r2SCAN ΔSCF on HSE06 geometries predicts that a Si atom (bonded to 2 O at 1.64 Å, 1 N at 1.68 Å and 1 Si at 2.29 Å; bonded to the added N; 0.6 Å into the Si from the interface) at a regular Si-Si bond with added NH (charge 0; 1.2 Å into the Si from the interface) in a stack of (001)Si/SiO$_2$ structure (model no. 3) (remark: atoms' shifts narrowly missed their lab check; one small model of the interface; the frozen core made Si's shifts 12% too large in test molecules) has a silicon 2p core-electron binding energy relative to its average inside the Si with the defect absent of 2.05 eV. PBEsol ΔSCF on HSE06 geometries gives a Si atom (bonded to 4 O at 1.60 to 1.73 Å; 2.3 Å from the defect's centre; 1.1 Å into the amorphous SiO2 from the Si/SiO2 interface at the channel's lower face) at interstitial H (charge +1; 1.5 Å into the amorphous SiO2 from the Si/SiO2 interface at the channel's lower face) in a stack of HfO$_2$/SiO$_2$ gate stack on Si(110) (remark: atoms' shifts narrowly missed their lab check; one small model of the interface; the frozen core made Si's shifts 12% too large in test molecules) a Si 2p core-level shift relative to the same atom in the defect-free structure of 0.96 eV, an initial-state contribution to the Si 2p core-level shift relative to the same atom without the defect of 1.00 eV and a Si 2p ΔBE, final-state part (with defect minus without, same atom) of -0.04 eV. PBEsol ΔSCF on HSE06 geometries predicts that a Si atom (bonded to 2 Si at 2.36 to 2.50 Å and 1 Ge at 2.40 Å; 2.0 Å from the defect's centre; 3.5 Å into the Si0.5Ge0.5 from the interface) at a Si vacancy (charge 0; 4.9 Å into the Si0.5Ge0.5 from the interface) in a stack of coherent Si$_{0.5}$Ge$_{0.5}$/Si(001) heterostructure with Si$_{0.5}$Ge$_{0.5}$ strained to the substrate (remark: atoms' shifts narrowly missed their lab check; one small model of the interface; the frozen core made Si's shifts 12% too large in test molecules) has a Si 2p core-level shift relative to the same atom in the defect-free structure of 0.06 eV, an initial-state contribution to the Si 2p core-level shift relative to the same atom without the defect of 0.46 eV and a Si 2p ΔBE, final-state part (with defect minus without, same atom) of -0.40 eV. r2SCAN ΔSCF gives Sc on Si's site next to interstitial C in 4H-SiC (P63mc) (4H polytype, charge +1, on the Si site with 4 C at 1.88 to 1.89 Å and the C site with 4 Si at 1.89 Å, atom: Si with 4 C at 1.84 to 1.88 Å, 2.6 Å from the defect) (remark: such values missed their lab check; the frozen core may make Si's shifts 10 to 20% too large) a Si 2p binding energy shift with respect to the corresponding site in the pristine bulk of 0.74 eV, a Si 2p core-level shift with respect to the site-averaged pristine bulk value of 0.76 eV, a Si 2p initial-state CLS vs. the equivalent site in defect-free bulk of 0.79 eV and a screening contribution to the Si 2p binding-energy shift with respect to the corresponding site in the pristine crystal of -0.05 eV.